Simulation summary

Q: What does HSE06 give for an O dangling bond (backed by one Si) with added CH3 near the interface of SiO2 on the polar faces of 4H-SiC (3.3 Å into the amorphous SiO2 from interface 1, the Si face, (0001), of 4H-SiC against SiO2) (remark: one site in one model; this method missed its lab check)?
A: The isotropic C-13 hyperfine coupling of the atom with the largest spin density, charge state +1 is 93.2 MHz.